NiPd3 in Pmm2
functional: r2SCAN + spin-orbit coupling
MCA constant: 0.61 MJ/m³
MAE: 0.21 meV per magnetic atom
μ₀H_a: 3.8 T
hardness parameter κ: 2.16
theoretical (BH)_max: 32 kJ/m³